DFT results

With r2SCAN meta-GGA, we obtain for H interstitial in an amorphous In-Zn mixed oxide (In:Zn = 1:3 by moles of metal) (+1 charge state, OH with O bonded to Zn×3 (1.99/1.99/1.99 Å), d(H···O) = 1.47 Å to the next O) (remark: a learned potential made the glass; this method's wavenumbers just missed their lab check) a harmonic vibrational frequency of the O-H stretch of 2404 cm^-1, a r(O–H) of 1.033 Å and a net atomic charge of H from Bader analysis of 0.63 e.
Calculations on H interstitial in an amorphous In-Ga mixed oxide (In:Ga = 1:1 by moles of metal) (-1 charge state, OH with O bonded to In×3 (2.17/2.29/2.31 Å), d(H···O) = 1.8 Å to the next O) with r2SCAN meta-GGA (remark: a learned potential made the glass; this method's wavenumbers just missed their lab check) yield a harmonic vibrational frequency of the O-H stretch of 3437 cm^-1, a r(O–H) of 0.979 Å and a net atomic charge of H from Bader analysis of 0.59 e.